- a-InGaZnO4 cooled at a rate of 3 × 10¹² K/s, O atom (bonded to 1 In and 2 Ga at 1.84 to 2.15 Å), quenched sample no. 8, free of defects: HSE06 on r²SCAN geometries (remark: such values missed their lab check; a learned potential made the glass) C_Q(¹⁷O) 2.58 MHz